Crystal & Space group & System & Functional & Remark & Result \\
\hline
WCu$_2$ & I4/mmm & - & HSE & - & lowest ω$_{opt}$(Γ) (< 0 if imaginary) 138.7 cm-1 \\
CuSiO$_3$ & Pmma & -0.5% biaxial strain in the (001) plane & HSE06+D3(BJ) & not the ground state & lowest ω$_{opt}$(Γ) (< 0 if imaginary) 49.03 cm-1 \\
ordered In$_{0.75}$Ga$_{0.25}$Sb$_{0.25}$As$_{0.75}$ & Amm2 & - & r²SCAN & - & lowest ω$_{opt}$(Γ) (< 0 if imaginary) 43.30 cm-1 \\
GeTiO$_4$ & Cc & +1% biaxial strain in the (100) plane & HSE12 & - & lowest ω$_{opt}$(Γ) (< 0 if imaginary) 13.92 cm-1 \\
defect chalcopyrite MnGa$_2$S$_4$ & - & +1.5% biaxial strain in the (001) plane & r²SCAN & - & lowest ω$_{opt}$(Γ) (< 0 if imaginary) 106.6 cm-1 \\
Sc$_2$FeRuIn$_2$ & Amm2 & - & HSE & - & lowest ω$_{opt}$(Γ) (< 0 if imaginary) 115.3 cm-1 \\
Y$_2$TeH$_4$ & R$\bar{3}$m & on the lattice of La2TeH4 & GGA-PBEsol & - & lowest ω$_{opt}$(Γ) (< 0 if imaginary) 71.81 cm-1 \\
Zr4Au & I4/mmm & - & GGA-PBEsol & - & lowest ω$_{opt}$(Γ) (< 0 if imaginary) 68.36 cm-1; phonon resistivity ρ$_{ph}$ perpendicular to c at room temperature 53.78 μΩ-cm; c-axis electron-phonon resistivity at room temperature 69.96 μΩ-cm; λ 0.649; mean free path of electrons at room temperature 3.379 nm \\
SnZrSi2O7 & C2 & - & r²SCAN & - & lowest ω$_{opt}$(Γ) (< 0 if imaginary) 38.57 cm-1; mean electronic dielectric constant ε$_∞$ 3.908; long-wavelength refractive index n$_∞$ averaged over polarisation directions 1.977 \\
Si & Ia-3 & +1% biaxial strain in the (110) plane & r²SCAN & doubtful: differences from other cells or methods may come from unequal k-meshes, smearings or other settings & lowest ω$_{opt}$(Γ) (< 0 if imaginary) 175.2 cm-1 \\
LiAgAl$_2$Te$_4$ & I$\bar{4}$ & - & r²SCAN & - & lowest ω$_{opt}$(Γ) (< 0 if imaginary) 41.16 cm-1 \\
Pb$_2$AlTaO$_6$ & Fm$\bar{3}$m & at 6 GPa & GGA-PBEsol & - & lowest ω$_{opt}$(Γ) (< 0 if imaginary) 12.09 cm-1 \\